Simulation summary

According to DFT (r2SCAN), the (011) surface of Ca2Pd2Ag [Immm] has a surface energy of 0.97 J/m².

At the r²SCAN+rVV10 level, the (100) surface of SnZrSe3 [Pnma, no. 62] shows a surface energy of 0.30 J/m².

According to r²SCAN+rVV10, MgTeO4 [Cmmm, no. 65] has an energy of formation of -1.82 eV per atom.

At the DFT (PBE) level, Al3LaGe [I4mm, no. 107] shows a density of 4.63 g/cm³, an energy above competing phases of 35 meV/atom, a cohesive energy of 4.05 eV/atom and a states at Fermi level of 0.38 per eV per atom.

According to the study of doping limits (r²SCAN+rVV10, against HSE06's band edges), YKS2 [R-3m, no. 166] has a p-type doping limit above the valence-band top of 0.24 eV and a n-type doping limit below the conduction-band bottom of -0.74 eV.

At the DFT (r2SCAN) level, IrRhO3 [P2_1/c, no. 14] shows a density of 11.01 g/cm³, an energy above competing phases of 167 meV/atom and a cohesive energy of 4.94 eV/atom.

At the PBEsol level, Si: silicon with 2 C, 1 Ge and 1 H added, and 1 Si removed, in charge state −1, structure ca52a8 shows an energy from the start of -0.52 eV.

According to DFT (r2SCAN), GaNdSrO4 [I4mm, no. 107] has a shear modulus of 87 GPa and a Young's modulus of 220 GPa.